First-principles data

PBE+D3(BJ) predicts that MoSeTe [P6_3mc] has a softest optical mode frequency at q = 0 (negative if unstable) of 31.37 cm-1.